Q: What does DFT (r2SCAN) give for a neutral N interstitial in wurtzite InN (P63mc) (36-atom cell) (remark: doubtful: the moment doesn't fit the electron count, so bands are partly filled on this k-mesh)?
A: The net magnetic moment of the simulation cell (spin only) is 1.653 μB and the largest on-site spin moment is 0.340 μB.

Q: What does DFT (LDA) give for a neutral native Ta interstitial in NbTaO5 (Pm, no. 6) (supercell of 28 atoms) (remark: doubtful: the moment doesn't fit the electron count, so bands are partly filled on this k-mesh)?
A: The net magnetic moment of the simulation cell (spin only) is 0.850 μB and the largest on-site spin moment is 0.116 μB.

Task: estimate the DFT-PBE result for I substituting for S in a sheet of GaS (1 of 18 replaced) (remark: doubtful: the moment doesn't fit the electron count, so bands are partly filled on this k-mesh).
Answer: net magnetic moment of the simulation cell (spin only) 0.500 μB and largest on-site spin moment 0.012 μB

Task: estimate the vdW-DF-C09 result for Ti substituting for Ta (site 2 of 2) in Ta2LuYO8 (P2, no. 3) (1 of 4 replaced).
Answer: net magnetic moment of the simulation cell (spin only) 0.980 μB and largest on-site spin moment 0.133 μB

Task: estimate the WC result for neutral H in an interstitial position in PtK2F6 (P-3, no. 147) (supercell of 27 atoms).
Answer: net magnetic moment of the simulation cell (spin only) 1 μB and largest on-site spin moment 0.645 μB

Q: What does DFT-PBEsol give for a neutral Si monovacancy (site 5 of 5) in SnSi5C6 (P3m1, no. 156) (supercell of 36 atoms) (remark: doubtful: the moment doesn't fit the electron count, so bands are partly filled on this k-mesh)?
A: The net magnetic moment of the simulation cell (spin only) is 1.083 μB and the largest on-site spin moment is 0.243 μB.

Q: What does PBE+rVV10L give for a neutral Zn monovacancy in ordered Mg0.5Zn0.5O (C2/m, no. 12) (supercell of 48 atoms) (remark: doubtful: the moment doesn't fit the electron count, so bands are partly filled on this k-mesh)?
A: The net magnetic moment of the simulation cell (spin only) is 1.14 μB and the largest on-site spin moment is 0.085 μB.

Q: What does DFT (r2SCAN) give for Mn substituting for Si (next to 4 Ge) in Ge2Si (C2/m, no. 12) (25% Mn-doped)?
A: The net magnetic moment of the simulation cell (spin only) is 3.083 μB and the largest on-site spin moment is 3.638 μB.

Task: estimate the DFT (r2SCAN) result for a neutral N vacancy (site 4 of 6) in Al3InGa2N6 (P1) (36-atom cell) (remark: doubtful).
Answer: net magnetic moment of the simulation cell (spin only) 1 μB

Q: What does rev-vdW-DF2 give for W substituting for Zr in ZrTe5 (Cmcm) (1 in 6) (remark: doubtful: the moment doesn't fit the electron count, so bands are partly filled on this k-mesh)?
A: The net magnetic moment of the simulation cell (spin only) is 0.825 μB and the largest on-site spin moment is 0.538 μB.

Q: What does DFT-PBE give for Ni substituting for Fe in BaFe2S4 (P63) (1 in 8)?
A: The net magnetic moment of the simulation cell (spin only) is 2 μB and the largest on-site spin moment is 2.693 μB.

Q: What does mBJ give for In substituting for Cd in CdCl2 (P-4m2) (1 in 8)?
A: The net magnetic moment of the simulation cell (spin only) is 1 μB and the largest on-site spin moment is 0.495 μB.